{"formula": "O at the (11-23)[1-100] symmetric tilt grain boundary in hcp Ru", "case": "most stable site, one solute atom per 0.83 nm²", "xc": "DFT (r2SCAN)", "nearest Ru neighbor distance of the O solute [Å]": 2.00, "Bader charge of the O solute [e]": -1.00, "V_Vor(O solute) [Å^3]": 10.4}